Compound & Space group & Method & Spin magnetic moment μ$_S$ on the rhodium atom [μB] \\
\hline
pyrite-type RhSe2 & Pa-3 & optB88-vdW & 0.00 \\